Calculated properties

structural model 2 of the Si(001)/SiO₂ interface, Si dangling bond (backed by three Si, a centre of the Pb family) near the interface, 1.2 Å into the Si from interface 2, total charge 0, reaction: Si-H + NH3 → Si-NH2 + H2
functional: r²SCAN + transition-state theory with a kT/h prefactor
remark: one path at one site in one model; the bonds that change differ from those named; not checked against measurements
log10 of the ZPE-corrected forward rate constant in s⁻¹ at 125 °C: -9.7
log10 of the ZPE-corrected forward rate constant in s⁻¹ at 400 °C: -0.2

C_3≡Si• defect near the interface of SiO₂ on the polar faces of 4H-SiC, 0.8 Å into the 4H-SiC from interface 1, the Si face, (0001), of 4H-SiC against SiO2, total charge 0, reaction: among the atoms of Si-H + H2S, a step that breaks Si-H and S-H and forms Si-H, Si-S and O-H
functional: RPBE + transition-state theory with a kT/h prefactor
remark: one path at one site in one model; a more direct path may be much lower; not checked against measurements
log10 of the ZPE-corrected forward rate constant in s⁻¹ at 125 °C: -1.7
log10 of the ZPE-corrected forward rate constant in s⁻¹ at 400 °C: 4.5
log10 of the ZPE-corrected reverse rate constant in s⁻¹ at 125 °C: 8.6
log10 of the ZPE-corrected reverse rate constant in s⁻¹ at 400 °C: 10.6

O vacancy near the interface of HfO2/SiO2 on Si(001) (model 2), 0.5 Å into the Si from interface 1, the upper (001) face of Si against SiO2, total charge 0, reaction: Si-Si + H2O → Si-OH + H-Si
functional: RPBE + transition-state theory with a kT/h prefactor
remark: one path at one site in one model; not checked against measurements
log10 of the ZPE-corrected forward rate constant in s⁻¹ at 125 °C: -5.8
log10 of the ZPE-corrected forward rate constant in s⁻¹ at 400 °C: 2.1
log10 of the ZPE-corrected reverse rate constant in s⁻¹ at 125 °C: -5.5
log10 of the ZPE-corrected reverse rate constant in s⁻¹ at 400 °C: 2.3